Calculated properties

KLiTe (No. 129), +3% biaxial strain in the (001) plane, other dimensions held / GGA-PBEsol / lowest optical phonon at the zone centre (negative if imaginary) 67.55 cm⁻¹ / mean electronic relative permittivity 4.541 / long-wavelength refractive index (mean over directions) 2.131 / birefringence (extraordinary less ordinary index) -0.091
AlBN2 (Pmma), at 4.5 GPa / rev-vdW-DF2 / lowest optical phonon at the zone centre (negative if imaginary) -166.4 cm⁻¹
LiSbSe2, sheet, +2% biaxial strain in its plane / DFT-LDA / lowest optical phonon at the zone centre (negative if imaginary) -55.89 cm⁻¹
Ga2SeS, 2D sheet, +1.5% biaxial strain in its plane / PET-OMAD-S (machine-learned potential) / lowest optical phonon at the zone centre (negative if imaginary) 55.42 cm⁻¹
SiC (No. 187), +2% uniaxial strain along [1-100] / rev-vdW-DF2 / lowest optical phonon at the zone centre (negative if imaginary) 60.36 cm⁻¹
MgZn5S6 (R3) / SevenNet-0 (machine-learned potential) / lowest optical phonon at the zone centre (negative if imaginary) 79.12 cm⁻¹
WN2 (No. 227), +4.5% uniaxial strain along [001] / GGA-PBE / lowest optical phonon at the zone centre (negative if imaginary) 80.69 cm⁻¹
InGa2Sb3 (No. 36) / SevenNet-l3i5 (machine-learned potential) / lowest optical phonon at the zone centre (negative if imaginary) 38.42 cm⁻¹
GaInPSb (No. 160) / GGA-PBE / lowest optical phonon at the zone centre (negative if imaginary) 49.68 cm⁻¹
2H-Ag, -0.5% uniaxial strain along [0001] / SCC-DFTB (tight binding) / lowest optical phonon at the zone centre (negative if imaginary) 39.90 cm⁻¹
tiemannite (HgSe), -2.4% biaxial strain in the (111) plane / r²SCAN / lowest optical phonon at the zone centre (negative if imaginary) 120.9 cm⁻¹
Ta2As3P (Cm) / PET-OMat-S (machine-learned potential) / lowest optical phonon at the zone centre (negative if imaginary) 113.6 cm⁻¹